{"compound": "monoclinic RhAcBa2O6", "space_group": "C2/m, no. 12", "method": "DFT (r2SCAN)", "maximum ρλ over the transport axes [×10⁻¹⁶ Ω m²]": 165, "spin polarisation of the current [%]": -100}
{"compound": "monoclinic ordered SrI1.5Br0.5", "space_group": "C2/m, no. 12", "method": "r2SCAN+rVV10", "Sr–Br nearest-neighbor distance [Å]": 3.12, "Sr–I nearest-neighbor distance [Å]": 3.28}